According to DFT (PBEsol), an Oᵢ⁰ center in TlGeSbBr₆ (space group #149) (27-atom simulation cell, with respect to the elemental phases) has a defect formation energy of 2.40 eV.
According to DFT (r2SCAN), W₂BC₂ (space group #44) has a calculated band gap of 0.00 eV.
At the r2SCAN+SOC level, a Nb_Hf center in intermetallic La₃HfBi₅ (space group #193) (1-in-4 replacement) (remark: doubtful) shows a density of states within about 0.4 eV of the Fermi level of 0.323 states/eV per atom.
At the hybrid DFT (HSE06) level, Ag4Zn5Al (space group P4/mmm) shows a density of states within about 0.2 eV of the Fermi level of 0.249 states/eV per atom.
According to DFT (r2SCAN), Br substituting for O in rock-salt SrO (space group Fm-3m) (1 in 16) has a lattice constant a of 5.241 Å, a mean distance from the doped site to its 6 nearest neighbours of 2.854 Å and a change in volume per atom of 4.199 %.
According to hybrid DFT (HSE06), a Pb_Al center (site 9 of 9) in intermetallic PtAgCuAl₉ (space group #99) (1-in-36 replacement) has a density of states within about 0.4 eV of the Fermi level of 0.268 states/eV per atom.
According to DFT (r2SCAN), a (11-20) slab of BaCo₂F₆ (barium cobalt fluoride) (space group #162) (film 5.3 angstroms in thickness) has a calculated band gap of 1.90 eV.
According to r2SCAN+rVV10, the (100) surface of Cr3Rh4 (space group I4/mmm) (5.3 Å film) (remark: doubtful: the cells may differ in a second way, such as a distortion that only some of them made, so their differences needn't come from the stated change) has a work function of 4.80 eV.
At the DFT (PBEsol) level, Pb substituting for Hf in CrHfCN (space group P4/mmm) (1 in 8) shows a substitution energy of 8.22 eV.
According to HISS, Cr substituting for Ti in L12 TiAl3 (space group Pm-3m) (1 in 8) has a density of states within about 0.4 eV of the Fermi level of 0.353 states/eV per atom, a spin polarisation near the Fermi level of -2.46 %, a net spin moment of the cell of 4.525 μB and a largest spin moment on one atom of 3.815 μB.
According to DFT (r2SCAN), a B_Si center (site 8 of 9) in ordered Sn₀.₃₇₅Ge₀.₀₆₂₅Si₀.₅₆₂₅ (space group #8) (1-in-27 replacement) has a substitution energy of 1.27 eV.
According to DFT (PBEsol), a V_Au⁰ center (12-fold site) in intermetallic Au₄Ag₃Al (space group #123) (32-atom simulation cell, with respect to the elemental phases) has a defect formation energy of 0.97 eV.
According to r2SCAN+D3(BJ), a freestanding sheet of Li₂PdI₆ (lithium palladium iodide) (space group #162) (2 layers thick) has an ionization energy of 6.35 eV.
At the DD-PBE0 level, a V_S⁰ center (site 1 of 4) in ordered ZnS₀.₅Se₀.₂₅Te₀.₂₅ (space group #156) (48-atom simulation cell) shows a calculated widest gap near the Fermi level of 1.201 eV and a calculated gap between filled and empty levels of 1.201 eV.
According to DFT (PBEsol), a neutral Cl vacancy in Ba3In2O5Cl2 (space group I4/mmm) (24-atom cell) (remark: doubtful) has a net spin moment of the cell of 0.252 μB and a largest spin moment on one atom of 0.010 μB.
At the DFT (PBEsol) level, the intermetallic Y₃FeAg(010) surface (space group #11) (film 5.7 angstroms in thickness) shows a work function of 2.97 eV.